DFT results

one He atom on free-standing monolayer 1H-MoS2 with one Mo vacancy, in its well within the opening; r²SCAN+rVV10; distance d from the membrane midplane 0.00 Å; distance to the centre of the defect measured parallel to the sheet 0.00 Å; net Bader charge of helium -0.07 e; nearest-neighbour He(guest)–S(sheet) separation 2.54 Å; mean outward in-plane relaxation of the nearest atoms around the opening, away from the guest 0.05 Å; maximum displacement of the membrane atoms 0.08 Å
single-atom Nb on a free-standing graphene monolayer with a C divacancy, where it lands; r²SCAN+rVV10 (remark: this method missed its lab check); vertical distance from the sheet midplane 0.93 Å
one Ni atom on free-standing pristine monolayer 1T-ZrS2, where it lands; r²SCAN+rVV10 (remark: this method missed its lab check); vertical distance from the sheet midplane 1.81 Å
lone iron atom on a free-standing one-layer 1H-WSe<sub>2</sub> membrane with one vacant Se column (two Se atoms missing), where it lands; r²SCAN+rVV10 (remark: this method missed its lab check); vertical distance from the sheet midplane 1.84 Å
one titanium atom on an unsupported, defect-free hexagonal bilayer of SiO<sub>2</sub>, at the transition state for passing through; r²SCAN+rVV10; vertical distance from the sheet midplane 1.20 Å; net Bader charge of Ti 0.47 e; Hirshfeld magnetic moment of Ti 2.94 μB; total magnetization 4 μB; closest Ti–O distance 2.61 Å; closest Ti–Si distance 3.00 Å
one Ir atom on free-standing pristine graphene, at 2% biaxial tension, at the transition state for passing through; r²SCAN+rVV10; vertical distance from the sheet midplane 0.38 Å; net Bader charge of Ir 0.71 e; Hirshfeld magnetic moment of Ir 0.11 μB; total magnetization 1 μB; closest Ir–C distance 1.92 Å; deformation energy of the sheet 13.56 eV
Rh on free-standing graphene with a 21.8° tilt GB (5-7 defects), where it lands; r²SCAN+rVV10 (remark: this method missed its lab check); vertical distance from the sheet midplane 1.81 Å
Au adatom on free-standing graphene with a tetravacancy (one C and its three nearest neighbours removed), where it lands; r²SCAN+rVV10 (remark: this method missed its lab check); vertical distance from the sheet midplane 0.00 Å
Mo adatom on freestanding pristine h-BN monolayer, biaxially stretched by 6%, where it lands; r²SCAN+rVV10 (remark: this method missed its lab check); vertical distance from the sheet midplane 2.76 Å
Pt adatom on a free-standing 1T-PtS<sub>2</sub> monolayer with a nearest-neighbour S divacancy across the layer, one vacancy in the top and one in the bottom face, at the transition state for passing through; r²SCAN+rVV10; vertical distance from the sheet midplane 0.30 Å; net Bader charge of Pt 0.07 e; Hirshfeld magnetic moment of Pt 0.00 μB; total magnetization 0 μB; closest Pt–S distance 2.24 Å; minimum Pt-Pt interatomic separation 2.50 Å
one Nb atom on free-standing monolayer 1H-MoSe2 with two neighbouring empty Se columns, at the transition state for passing through; r²SCAN+rVV10; vertical distance from the sheet midplane 0.83 Å; net Bader charge of Nb 1.01 e; Hirshfeld magnetic moment of Nb 0.01 μB; total magnetization 1 μB; closest Nb–Mo distance 2.44 Å; closest Nb–Se distance 2.62 Å
single V atom on freestanding 1T-HfSe<sub>2</sub> monolayer with two Se vacancies at nearest sites on opposite faces, at its deepest site; r²SCAN+rVV10; vertical distance from the sheet midplane 1.59 Å; net Bader charge of V 0.13 e; closest V–Se distance 2.51 Å; closest V–Hf distance 2.76 Å
one Ru atom on free-standing monolayer 1H-WS2 with one W vacancy, where it lands; r²SCAN+rVV10 (remark: this method missed its lab check); vertical distance from the sheet midplane 2.36 Å
single iron adatom on suspended monolayer SnS<sub>2</sub> (1T polytype) without defects, at the transition state for passing through; r²SCAN+rVV10; vertical distance from the sheet midplane 0.34 Å; net Bader charge of Fe 0.53 e; Hirshfeld magnetic moment of Fe 2.50 μB; total magnetization 2 μB; closest Fe–S distance 2.04 Å; closest Fe–Sn distance 2.43 Å
single Pd adatom on a free-standing pristine GaS monolayer, at the transition state for passing through; r²SCAN+rVV10; vertical distance from the sheet midplane 1.06 Å; net Bader charge of Pd -0.16 e; Hirshfeld magnetic moment of Pd 0.00 μB; total magnetization 0 μB; closest Pd–Ga distance 2.36 Å; closest Pd–S distance 2.52 Å
Hf adatom on a free-standing 1T-PtS<sub>2</sub> monolayer with a nearest-neighbour S divacancy across the layer, one vacancy in the top and one in the bottom face, where it lands; r²SCAN+rVV10 (remark: this method missed its lab check); vertical distance from the sheet midplane 1.14 Å
lone Y atom on free-standing graphene with a divacancy edge-decorated by one H per rim atom (4 rim atoms), at the transition state for passing through; r²SCAN+rVV10; vertical distance from the sheet midplane 0.00 Å; net Bader charge of Y 1.70 e; closest Y–C distance 2.27 Å; closest Y–H distance 2.28 Å; deformation energy of the sheet 3.30 eV
one Ga atom on a free-standing h-BN monolayer with a four-atom vacancy (one B atom plus its three nearest neighbors removed), at the transition state for passing through; r²SCAN+rVV10 (remark: the top is a crossing of two electronic states); vertical distance from the sheet midplane 0.00 Å; net Bader charge of Ga 0.28 e; Hirshfeld magnetic moment of Ga 0.32 μB; total magnetization 1 μB; closest Ga–B distance 2.33 Å; deformation energy of the sheet 0.26 eV
Co on free-standing 1L h-BN with an H-passivated single-ring hexavacancy, one H on each of its 6 edge atoms, where it lands; r²SCAN+rVV10 (remark: this method missed its lab check); vertical distance from the sheet midplane 1.54 Å
single Ca atom on free-standing monolayer 1H-MoS<sub>2</sub> with a single Mo vacancy, at the transition state for passing through; r²SCAN+rVV10; vertical distance from the sheet midplane 1.98 Å; net Bader charge of Ca 1.49 e; Hirshfeld magnetic moment of Ca 0.02 μB; total magnetization 2 μB; closest Ca–S distance 2.49 Å; deformation energy of the sheet 1.54 eV
Au adatom on a free-standing 1H-MoSe<sub>2</sub> monolayer with two neighbouring V_Se2 column vacancies, top and bottom Se missing in each, at the transition state for passing through; r²SCAN+rVV10; vertical distance from the sheet midplane 3.43 Å; net Bader charge of Au 0.04 e; Hirshfeld magnetic moment of Au 0.03 μB; total magnetization 1 μB; closest Au–Se distance 2.40 Å; deformation energy of the sheet 0.53 eV
one Y atom on free-standing pristine hexagonal bilayer SiO2, where it lands; r²SCAN+rVV10 (remark: this method missed its lab check); vertical distance from the sheet midplane 2.68 Å
one copper atom on an unsupported, defect-free hexagonal bilayer of SiO<sub>2</sub>, where it lands; r²SCAN+rVV10 (remark: this method missed its lab check); vertical distance from the sheet midplane 3.80 Å
one Pd atom on free-standing graphene with a single C vacancy, at 6% biaxial tension, at the transition state for passing through; r²SCAN+rVV10; vertical distance from the sheet midplane 0.00 Å; net Bader charge of Pd 0.37 e; Hirshfeld magnetic moment of Pd 0.00 μB; total magnetization 0 μB; closest Pd–C distance 1.87 Å; deformation energy of the sheet 0.29 eV